DFT results

1. CrPt3Se8 (C2/m): rev-vdW-DF2 mean distance from the Se site to its 3 nearest neighbours 2.529 Å
2. Sn2CdHgSe4 (P2/m, no. 10): r²SCAN mean distance from the Se site to its 3 nearest neighbours 2.902 Å